Simulation summary

- zinc-blende CdS (1 1 0) surface, 4.1 Å slab: HSEsol calculated minimum direct energy gap 3.042 eV; vs experimental value: bulk CdS (sphalerite, F-43m): band gap = 2.42 eV (298 K)
- chalcopyrite CuGaS₂ (1 1 0) surface, 5.7 Å slab: DFT (PBE) calculated minimum direct energy gap 1.380 eV; vs experimental value: bulk CuGaS2 (chalcopyrite, I-42d): band gap = 2.49 eV (direct)